Calculated properties

r²SCAN on HSE06 geometries predicts that silicon substituting for zirconium complexed with silicon substituting for zirconium (Si$_\text{Zr}$–Si$_\text{Zr}$) in baddeleyite (ZrO$_2$) (charge -1, spin 1/2, about C1 symmetry, nucleus: Zr with 7 O at 2.08 to 2.46 Å, with the most spin) (remark: hardly checked against measurements for such a metal; this charge is never the stable one; much of the isotropic part may be the PAW potential's error; the isotropic part is numerically unsure by about 3 MHz; the orbital term is left out, and may be large; the isotropic part lacks core polarization; in a test radical the isotropic part was over 25% off the all-electron value) has an isotropic ⁹¹Zr hyperfine coupling a of 47.3 MHz.